formula	theory	height of the niobium atom over the uppermost atoms of the pristine surface [Å]	off-center displacement of Nb [Å]	Nb–Al nearest-neighbour distance [Å]	Nb–Co nearest-neighbour distance [Å]	QTAIM charge of Nb [e]	greatest distance moved by a host atom [Å]
substitutional Nb at the Co site 4.1 Å below the Al/Co-terminated CoAl(110) surface	rev-vdW-DF2	-3.95	0.19	2.59	2.63	-0.26	0.30